{"compound": "HNMe2 adsorbed on bare NiAl(110)", "system": "coverage 1.08 per nm², intact", "method": "r²SCAN+rVV10", "length of the shortest adsorbate-to-surface N-Al bond [Å]": 2.11, "largest C-N bond length change upon adsorption [Å]": 0.024, "largest C-H bond length change upon adsorption [Å]": -0.010, "largest N-H bond length change upon adsorption [Å]": 0.010}